Simulation summary

When KVBrCl5 (#44) is calculated with vdW-DF3-opt1 (remark: doubtful: the cell and its end members may not have kept one structure), the formation energy referenced to the F-43m phases of KVCl6 and KVBr6 is -2.590 meV/atom.